Compound & Symmetry & Theory & Result \\
\hline
YGa$_{3}$ & Pm$\bar{3}$m & r2SCAN & mean density of states in a window of roughly ±0.2 eV centred on E$_{F}$ 0.413 states/eV per atom; Hill shear modulus 42.51 GPa; isotropic Young's modulus in the Voigt–Reuss–Hill (VRH) scheme 107.4 GPa; C11 136.0 GPa; C12 45.20 GPa; C44 40.69 GPa \\
NbP & P63/mmc & revPBE & mean density of states in a window of roughly ±0.2 eV centred on E$_{F}$ 0.452 states/eV per atom; relative energy vs. the I41md polymorph 56.51 meV atom⁻¹ \\
LiCdO$_{2}$ & R$\bar{3}$m & PBEsol & mean density of states in a window of roughly ±0.2 eV centred on E$_{F}$ 1.088 states/eV per atom; mean Fermi velocity ⟨v$_{F}$⟩ 2.016 10⁵ m/s \\
Sb$_{2}$GaP$_{2}$As & P3m1 & PBE & mean density of states in a window of roughly ±0.2 eV centred on E$_{F}$ 0.199 states/eV per atom \\